Computed values

Q: What does LC-ωPBE-D3(BJ)/SMD//B3LYP-D4 give for the aqueous oxidation of the Si-P bond of Si(OH)3-PH2 (a cluster model of phosphorus-doped silicon) by H2O2 (3 further explicit waters, etchant at 1 mol/L, multistep oxidation) (remark: this method missed its lab check; a lower path may exist)?
A: The activation free energy at 25 °C (largest rise from the reactants or any earlier minimum) is 131.0 kJ mol⁻¹ and the log10 of the pseudo-first-order Eyring rate constant per bond in s⁻¹ at 25 °C and 1 mol/L etchant is -10.2.

Task: estimate the r2SCAN-D4/SMD//B3LYP-D4 result for Si–O bond cleavage in SiF₃-OHf(OH)₃ (hafnium silicate cluster model) by HF₂⁻ in aqueous solution (microsolvated by 3 extra waters, 1 mol/L etchant, associative route) (remark: this method missed its lab check; the metal has fewer neighbors than in many solids, so may react far more easily than its film; the metal may hold too few waters; forms with a further bridge, which can be much lower, were left out).
Answer: activation free energy at 25 °C (largest rise from the reactants or any earlier minimum) 53.2 kJ mol⁻¹ and log10 of the pseudo-first-order Eyring rate constant per bond in s⁻¹ at 25 °C and 1 mol/L etchant 3.5

Q: What does ωB97M-V/C-PCM//B3LYP-D4 give for the aqueous cleavage of the Si-O bond of Si(OH)3-OTi(OH)3 (a cluster model of a silicate of Ti) by HF with H3O⁺ (3 further explicit waters, etchant at 1 mol/L, its parts already together, associative path) (remark: this method missed its lab check; the metal has fewer neighbors than in many solids, so may react far more easily than its film; the metal may hold too few waters; forms with a further bridge, which can be much lower, were left out)?
A: The activation free energy at 25 °C (largest rise from the reactants or any earlier minimum) is 25.9 kJ mol⁻¹ and the decadic logarithm of the Eyring–Polanyi rate per bond in s⁻¹ at 25 °C with the pre-formed etchant complex at 1 mol dm⁻³ is 8.3.

Task: estimate the PBE0-D3(BJ)/SMD//B3LYP-D4 result for the aqueous cleavage of the Zn-O bond of Zn(OH)(H2O)2-OIn(OH)2(H2O) (a cluster model of an oxide of In, Ga, Zn or Sn, such as IGZO or ITO) by HF with H3O⁺ (with 3 extra waters treated explicitly, 1 mol L⁻¹ preassembled etchant, metal first coordinates the incoming group) (remark: this method missed its lab check; the metal has fewer neighbors than in many solids, so may react far more easily than its film; the metal may hold too few waters; ωB97M-V's barriers on metals are below measured ones; forms with a further bridge, which can be much lower, were left out).
Answer: activation free energy at 25 °C (largest rise from the reactants or any earlier minimum) 27.7 kJ mol⁻¹ and decadic logarithm of the Eyring–Polanyi rate per bond in s⁻¹ at 25 °C with the pre-formed etchant complex at 1 mol dm⁻³ 7.9

Q: What does ωB97M-V/SMD//B3LYP-D4 give for the aqueous etching reaction in which HF acts with H₃PO₄ to split the Si–N bond of Si(NH₂)F₂-NHSiH₃ (a model cluster for Si3N4) (reactants plus 3 explicit H2O, preformed etchant complex conc. 1 M, associative mechanism, alt. to lowest path found) (remark: this method missed its lab check; ωB97M-V's Si-N barriers are far below those from measured etch rates)?
A: The activation free energy at 25 °C (largest rise from the reactants or any earlier minimum) is 86.5 kJ mol⁻¹.

Task: estimate the ωB97M-V/C-PCM//B3LYP-D4 result for reaction of In(OH)₂(H₂O)-OGa(OH)₂(H₂O) with H₃PO₄ in water breaking the In-O bond (cluster model of an In, Ga, Zn or Sn oxide such as IGZO or ITO) (1 M etchant, 3 more waters treated explicitly, bond from the metal to the incoming group forms first) (remark: this method missed its lab check; the metal has fewer neighbors than in many solids, so may react far more easily than its film; the metal may hold too few waters; ωB97M-V's barriers on metals are below measured ones; forms with a further bridge, which can be much lower, were left out).
Answer: activation free energy at 25 °C (largest rise from the reactants or any earlier minimum) 39.5 kJ mol⁻¹ and log10 of the pseudo-first-order Eyring rate constant per bond in s⁻¹ at 25 °C and 1 mol/L etchant 5.9

Q: What does LC-ωPBE-D3(BJ)/SMD//B3LYP-D4 give for the reaction of aqueous HF with SiH(GeH₃)(OH)-H (a cluster model of SiGe) that breaks the Si-H bond (microsolvated by 3 extra waters, 1 mol/L etchant, associative route) (remark: this method missed its lab check)?
A: The activation free energy at 25 °C (largest rise from the reactants or any earlier minimum) is 70.3 kJ mol⁻¹ and the log10 of the pseudo-first-order Eyring rate constant per bond in s⁻¹ at 25 °C and 1 mol/L etchant is 0.5.

Task: estimate the r2SCAN-D4/SMD//B3LYP-D4 result for aqueous hydrolysis of the silicon–nitrogen bond by H2O in silicon nitride modeled as the SiF₃-N(SiH₃)₂ cluster (associative mechanism in pure water, 2 extra explicit H2O, alternative to the lowest-energy path found) (remark: this method missed its lab check; ωB97M-V's Si-N barriers are far below those from measured etch rates).
Answer: activation free energy at 25 °C (largest rise from the reactants or any earlier minimum) 39.8 kJ mol⁻¹

Q: What does ωB97M-V/C-PCM//B3LYP-D4 give for the aqueous cleavage of the Si-Si bond of SiH(OSiH3)(SiH3)-SiH3 (a cluster model of silicon's native oxide) by water (helped by NH3) (3 additional explicit waters, etchant concentration 1 mol/L, associative mechanism, alternative to the lowest-energy path located) (remark: this method missed its lab check)?
A: The activation free energy at 25 °C (largest rise from the reactants or any earlier minimum) is 61.7 kJ mol⁻¹.

Task: estimate the ωB97M-V/SMD//B3LYP-D4 result for the aqueous cleavage of the Si-N bond of Si(NH2)3-NHSiH3 (a cluster model of silicon nitride) by HF with H3PO4 (3 further explicit waters, etchant at 1 mol/L, its parts already together, associative path) (remark: this method missed its lab check; probably overstates the barrier, as another protonated group would leave first; a deeper minimum may come first, from which it would be higher; ωB97M-V's Si-N barriers are far below those from measured etch rates).
Answer: activation free energy at 25 °C (largest rise from the reactants or any earlier minimum) 50.7 kJ mol⁻¹ and decadic logarithm of the Eyring–Polanyi rate per bond in s⁻¹ at 25 °C with the pre-formed etchant complex at 1 mol dm⁻³ 3.9

Task: estimate the LC-ωPBE-D3(BJ)/SMD//B3LYP-D4 result for the aqueous cleavage of the Ge-Si bond of Ge(SiH3)(OH)F-SiH3 (a cluster model of SiGe) by F⁻ (3 further explicit waters, etchant at 1 mol/L, an alternative to the lowest path found, associative path) (remark: this method missed its lab check; rough, as a constrained structure stands in for a saddle; ωB97M-V's barriers for Ge and SiGe are far above those from measured etch rates).
Answer: activation free energy at 25 °C (largest rise from the reactants or any earlier minimum) 149.1 kJ mol⁻¹

Task: estimate the ωB97M-V/C-PCM//B3LYP-D4 result for Si–C bond scission by water in the low-k SiOCH cluster model SiF₃–CH₃ under aqueous conditions (+6 explicit H2O, pure H2O, associative) (remark: this method missed its lab check).
Answer: activation free energy at 25 °C (largest rise from the reactants or any earlier minimum) 149.3 kJ mol⁻¹ and base-10 logarithm of the per-bond Eyring rate (s⁻¹) in neat water at 25 °C -13.4